| Crystal | Symmetry | Case | Method | Remark | Result |
|---|---|---|---|---|---|
| reaction CCHCHCHCCC* + O* → CCCHCHCCC* + OH* on the Mo(110) surface | - | - | RPBE//rev-vdW-DF2 | the barrier may be far too high, as the path may not begin at the reactant's lowest pose | transition-state energy relative to the separately adsorbed reactants 1.97 eV |
| a-InGaZnO4 (cooling rate 270 K/ps) | - | Zn atom (with a share of the trapped electrons; neighbours O at 1.92, 1.93 and 2.03 Å; nearest metal In at 2.65 Å; 4.23 Å from the defect) at interstitial H (charge -1; as a hydroxyl; nearest metals Ga at 2.5 Å, Zn at 2.6 Å, Zn at 2.7 Å, In at 2.7 Å and Zn at 2.8 Å) | LAK ΔSCF on r2SCAN geometries | not checked against measurements; a learned potential made the glass; it may ionize in a larger cell; metals trap two of the electrons, and in HSE06 such forms are almost never as stable as charge +1; includes a lasting rearrangement of the glass; without the cell's charged background, about 0.2 eV higher per unit of positive charge | Zn 2p core-level shift (CLS) from the mean Zn binding energy in the pristine film -0.60 eV |
| single gas-phase pair of neutral K and Pd atoms | - | lowest state found, V(r)/(Z_1Z_2e²/4πε_0r) | scalar-relativistic r2SCAN | not checked against measurements | φ(r = 0.25 Å) 0.182; φ(r = 0.3 Å) 0.146; φ(r = 0.35 Å) 0.116; φ(r = 0.4 Å) 0.0923; φ(r = 0.45 Å) 0.0748; φ(r = 0.5 Å) 0.0615 |
| diamond cubic Si | #227 | As substitutional, each chemical potential set to the energy per atom of the pure element | rev-vdW-DF2 with HSE06 band edges | not checked against measurements | formation energy with the Fermi level at midgap 0.18 eV; energetically most favorable charge state, Fermi level halfway between VBM and CBM 1 e |
| amorphous Ga-Zn oxide (Ga:Zn = 2:1) | - | Ga atom (with a share of the trapped electrons; neighbours O at 1.86, 1.94 and 1.95 Å; nearest metal Ga at 2.53 Å; 1.42 Å from the defect) at an O vacancy holding one H (charge -1; as H on metal; the missing O was bonded to 3 Ga; nearest metals Ga at 1.4 Å, Ga at 1.6 Å, Ga at 2.2 Å, Ga at 3.4 Å and Zn at 3.4 Å) | LAK ΔSCF on r2SCAN geometries | not checked against measurements; a learned potential made the glass; metals trap two of the electrons, and in HSE06 such forms are almost never as stable as charge +1; without the cell's charged background, about 0.2 eV higher per unit of positive charge | Ga 2p core-level shift (CLS) from the mean Ga binding energy in the pristine film -0.49 eV |
| 2H-WSe2 | - | Pd on the W site | HSE06 | less sure for a partly filled d or f shell | (+/0) thermodynamic transition level above the valence band edge 0.20 eV; (+/0) thermodynamic transition level below the conduction band edge 1.31 eV; (0/−) thermodynamic transition level above the valence band edge 0.74 eV; (0/−) thermodynamic transition level below the conduction band edge 0.77 eV |
| clean Co(0001) surface | - | etch step NF3(g) → 2 F (each on 3 Co) + NF (on 3 Co) (NF3 breaking its N-F bond), cell area 0.84 nm² | r2SCAN+rVV10 | not checked against measurements | E_ads of the reactant prior to reaction (more negative = stronger binding) -0.40 eV; energy of reaction, separated reactants to product -6.63 eV |
| non-crystalline In–Ga–Zn oxide with [In]:[Ga]:[Zn] = 4:2:3 | - | In atom (bonded to 6 O; 3.69 Å from the defect) at an O vacancy (charge +2; the missing O was bonded to 1 In, 1 Ga and 1 Zn; nearest metals Zn at 2.0 Å, Ga at 2.5 Å, In at 2.5 Å, Zn at 3.2 Å and Ga at 3.6 Å) | HSE06 on r2SCAN geometries | such values missed their lab check, which had only other elements; a learned potential made the glass | C_Q(¹¹⁵In) 235 MHz |
| V_O + N near the interface of a-HfO2 on a-In3GaZn2O8 | - | depth in a-In3GaZn2O8 = 0.5 Å, relative to interface 1 | HSE06 | one site in one model; this method missed its lab check | 14N isotropic hyperfine interaction at the main spin-bearing atom, charge state +3 25.9 MHz |
| wurtzite-type AlN with beryllium substituted on 4.17% and zirconium on 4.17% of the cation sites | - | cell and ions relaxed to zero stress, one Al44Be2Zr2N48 SQS cell, single ferroelectric domain | r2SCAN | the same calculation in r2SCAN+rVV10 missed its lab check | piezoelectric coefficient d33 6.1 pm/V; piezoelectric coefficient d31 -2.4 pm/V; piezoelectric coefficient d15 -2.4 pm/V; effective piezoelectric coefficient d33,f of a clamped film along c 4.56 pm/V |
| cubic Ta | #229 | fully relaxed (112)[11-1] shear deformation | RPBE | the structure may change to another form before the highest stress | true shear stress at a shear strain of 28% 11.2 GPa; true shear stress at a shear strain of 31.5% 12.1 GPa; true shear stress at a shear strain of 35% 12.8 GPa; true shear stress at a shear strain of 38.5% 13.2 GPa; true shear stress at a shear strain of 42% 13.3 GPa; true shear stress at a shear strain of 45.5% 12.9 GPa |
| hafnon (HfSiO4) | - | missing Hf atom, μ_tot(q = 0) = 0 μB, μ_tot(q = -1) = 1 μB | HSE06 | a lower electronic state was found; one charge is never the lowest (negative U); such energies were too low in their lab check | classical (Franck-Condon) emission energy for radiative electron capture at charge 0 0.68 eV; vertical photoionization energy for hole emission from charge state 0 6.56 eV |
| SiF3I* → SiF3* + I* on the Si-terminated tetragonal MoSi2(112) surface | - | - | harmonic transition-state theory on optB88-vdW//rev-vdW-DF2 | the same calculation in rev-vdW-DF2 missed its lab check on barriers | log10 of the forward rate constant in s⁻¹ at 200 °C 9.1; log10 of the forward rate constant in s⁻¹ at 300 °C 9.7; log10 of the forward rate constant in s⁻¹ at 400 °C 10.1; log10 kb (s⁻¹ per site, unit coverages) at 300 °C -2.7; log10 of the reactive uptake coefficient per gas-surface collision at T = 300 °C -2.8 |
| amorphous Si3N4 with 4.3×10¹⁴ cm⁻² NH2 and 4.3×10¹⁴ cm⁻² NH | - | MoOF4 adsorbed on a full inhibitor layer of acetylacetone (enol) (bound by Hacac + NH2* → C5H7O2* + NH3; 3.4 per nm²), less one molecule per cell,, supercell area of 1.16 nm² | transition-state theory on rev-vdW-DF2//r2SCAN+rVV10 | not checked against measurements; one patch of a glass that a learned potential made; the slab has a lower form; with estimated vibrations | molecular desorption activation energy from the local Arrhenius slope at 400 °C 1.04 eV; log10 of the first-order rate constant for molecular desorption in s⁻¹ at 250 °C 7.5; log10 of the first-order rate constant for molecular desorption in s⁻¹ at 400 °C 9.7; log10 of the first-order rate constant for molecular desorption in s⁻¹ at 550 °C 11.1 |
| gas-phase reaction CuCl(PF3) → CuCl + PF3 | - | - | a collision-limit estimate on CCSD(T)//PBE0-D3(BJ) | not checked against measurements | upper-limit estimate of log10(k∞ / s⁻¹) at T = 200 °C -0.4; upper-limit estimate of log10(k∞ / s⁻¹) at T = 300 °C 2.8; upper-limit estimate of log10(k∞ / s⁻¹) at T = 400 °C 5.0 |
| dissociation step *CH3N(C)CH → *CH3NC + *CH on the (111) facet of Rh | - | - | harmonic transition-state theory on r2SCAN+rVV10//rev-vdW-DF2 | the same calculation in rev-vdW-DF2 missed its lab check on barriers; the slab's lower magnetic state isn't used | log10 of the forward rate constant in s⁻¹ at 200 °C 8.3; log10 of the forward rate constant in s⁻¹ at 300 °C 9.2; log10 of the forward rate constant in s⁻¹ at 400 °C 9.7; log10 kb (s⁻¹ per site, unit coverages) at 300 °C -0.5 |
| Cu2O(100) with 5.6 bridging OH per nm² (a model of copper's native oxide) | - | inhibitor layer of butanethiol (bound by BuSH + OH* → C4H9S* + H2O), 1.43 nm² cell | HSE06-D3(BJ)//r2SCAN+rVV10 | r2SCAN+rVV10 missed its lab check on layers' densities and losses | full-layer coverage, until sites run out or further molecules gain over 0.5 eV less than the first 5.6 molecules per nm² |
| dried amorphous SiO2, with strained, exposed Si and 1.4 free OH per nm² | - | - | r2SCAN+rVV10 | one small patch, and a learned potential made the glass; the surface is metastable, as it has a lower form; a thin slab's edges, which may be those of its other face | valence band edge energy on the absolute vacuum scale -8.00 eV; CBM vs. vacuum -2.19 eV |
| [Ni(NO3)2(H2O)4] dissolved in water | - | octahedral, triplet, ligand bound by 2 O; ligand, in any protonation state: nitrate | B3LYP-D4/C-PCM with no outer waters | - | distance between nickel and the coordinating oxygen of the ligand 2.094 angstrom; minimum Ni–O(H2O) bond distance 2.074 angstrom; greatest nickel–oxygen bond length to an aqua ligand 2.087 angstrom |
| gas-phase dissociation (CF3)2C=CH2⁺ → CF3CCH2 + CF3⁺ | - | parent molecule: hexafluoroisobutene | ωB97M-V//ωB97X-D3(BJ) | not checked against measurements | D(0 K) 2.20 eV |
| the gas-phase dissociation ZnCl(Me-amd) → Zn(Me-amd) + Cl | - | Me-amd: N,N'-dimethylacetamidinato | r2SCAN-D4//ωB97X-D3(BJ) | not checked against measurements | BDE at 0 K 4.62 eV |
| wurtzite GaN | #186 | Ti on the Ga site, charge 0, spin 1/2, about Cs symmetry, nucleus: Ga with 4 N at 1.93 to 1.95 Å, 3.23 Å from the atom with the most spin, mean of 2 alike | r2SCAN on HSE06 geometries | - | e²qQ/h for ⁶⁹Ga 2.99 MHz; Voronoi spin population of the atom 0.008 electrons |
| clean TiN (100) facet | - | reaction Ru(chd)(CO)3 → C9H7O3Ru* + H* (by C-H scission, with the H going to the surface's N; Ru(chd)(CO)3 = tricarbonyl(1,3-cyclohexadiene)ruthenium), 1.16 nm² slab cell, gas phase at 10 Pa | transition-state theory on r2SCAN+rVV10 | this method missed its lab check on sticking probabilities; the product can fall back, so it assumes a further step that takes 1 s; with estimated vibrations | log10(r_net / s⁻¹) per site at 150 °C, competing reactions neglected -11.5; log10(r_net / s⁻¹) per site at 250 °C, competing reactions neglected -10.3; log10(r_net / s⁻¹) per site at 350 °C, competing reactions neglected -11.0; log10(r_net / s⁻¹) per site at 450 °C, competing reactions neglected -11.6 |
| the 180° domain wall on (11-20) in wurtzite Al0.917Mg0.042Ti0.042N | - | the armchair inversion boundary, one random arrangement of 240 sites | r2SCAN+rVV10 | - | Al mean bond length (domain interior) 1.892 angstrom; Mg mean bond length (domain interior) 2.032 angstrom; Ti mean bond length (domain interior) 1.919 angstrom; mean bond length of Al at the wall 1.885 angstrom; mean bond length of Mg at the wall 2.027 angstrom; mean bond length of Ti at the wall 1.916 angstrom |
| wurtzite-type GaN with lithium substituted on 2.08% and silicon on 4.17% of the cation sites | - | fully relaxed, single Ga45Si2LiN48 SQS | r2SCAN+rVV10 | not checked against measurements | a-axis lattice constant 3.167 angstrom; lattice parameter c 5.157 angstrom |
| carbon at the coincidence-lattice interface between Mo(110) and the Si-terminated (111) face of cubic 3C-SiC | - | one solute per 0.84 nm² of interface, lattice-matched at 6:5 surface cells with a 19.5° twist, mismatch strain of 2.3% and 0.2% taken up by SiC | PBEsol | the same calculation in r2SCAN missed its lab check; an idealized interface, with no sites tried inside the SiC | Rice-Wang change in work of separation per solute atom, solute on the Mo fracture surface (negative if embrittling) -0.24 eV |
| wurtzite-type AlN with calcium substituted on 4.17% and silicon on 4.17% of the cation sites | - | cell and ions relaxed to zero stress, one Al44Ca2Si2N48 SQS cell, single ferroelectric domain | LDA | not checked against measurements | stiffness coefficient C11 372 GPa; stiffness coefficient C12 141 GPa; stiffness coefficient C13 115 GPa; stiffness coefficient C33 350 GPa; stiffness coefficient C44 108 GPa |
| an isolated pair of neutral Ar and Hg atoms | - | lowest electronic state found, classical scattering by the repulsive part of the potential, by centre-of-mass energy | scalar-relativistic ωB97M-V | not checked against measurements | transport cross section at 100 eV 4.60 Å²; transport cross section at 300 eV 2.79 Å²; transport cross section at 1000 eV 1.52 Å²; transport cross section at 3000 eV 0.783 Å² |
| a (001) superlattice of rutile TiO2 and ZrO2 | - | 1 and 3 cation planes in turn, stress-free, space group Cmmm | r2SCAN+rVV10 | not checked against measurements | ECoN(Ti) 6; maximum displacement d_max of Ti from its ideal site 0.00 angstrom; maximum displacement d_max of O from its ideal site 0.10 angstrom |
| wz-AlN with Sc on 33.3% of all cation sites, ordered into alternate cation layers along c | - | Al32Sc16N48 periodic cell, no epitaxial constraint, relaxed lattice | HSE06 | - | basal-plane static dielectric constant at fixed strain 9.41; ε33^S (static) 11.28 |
| indium zinc oxide (amorphous, 1 In per 5 Zn) | - | O atom (neighbours Zn at 1.96 Å (which has 4 O), Zn at 1.97 Å (4 O), Zn at 2.08 Å (4 O), Zn at 2.18 Å (3 O); 2.72 Å from the defect) at an O vacancy (charge 0; the missing O was bonded to 4 Zn; nearest metals Zn at 1.4 Å, Zn at 1.7 Å, Zn at 2.1 Å, Zn at 2.5 Å and Zn at 3.6 Å) | HSE06 on r2SCAN geometries | such values missed their lab check; a learned potential made the glass | C_Q(¹⁷O) -1.76 MHz; quadrupolar asymmetry parameter ηQ 0.75 |
| gaseous CH2Ph | - | name: benzyl radical | binary-encounter-Bethe (BEB) theory on Hartree-Fock orbitals with an ωB97M-V threshold | - | peak electron-impact TICS 14.9 Å² |